DFT results

Formula; Space group; Case; Theory; Remark; Bulk modulus B [GPa]
YAgO2; P63/mmc; -; DFT (r2SCAN); -; 116
SnGa2NiAg2La3; Ima2; -; MACE-MPA-0 (machine-learned potential); -; 60
SrNa4CSe; P-6m2; -; MACE-MPA-0 (machine-learned potential); doubtful: it relaxed to a cell whose proportions differ from the given one's by over 8%; 28
InMg2N; R-3m; -; BEEF-vdW; -; 59
ZrTi2Pt2NiGe3; P1; P1 order with 56% unlike pairs; PET-OMat-S+D3(BJ) (machine-learned potential); -; 158
CoNi2Pd2; I4/mmm; -; EAM (force field); -; 162
SrK2Sb2O7; I4/mmm; -; optB88-vdW; -; 88
Cu3Pd3PtFe; Pmm2; -; EAM (force field); -; 145
Ag14IrCo; Cmmm; -; PET-OMat-S (machine-learned potential); -; 98
ordered Mg0.5Cd0.5Te; P-4m2; -; DFT (r2SCAN); -; 39
Y4P3Bi; Pm-3m; -; DFT (LDA); -; 87
RhLiSi2; P21/m; -; DFT-PBEsol; -; 101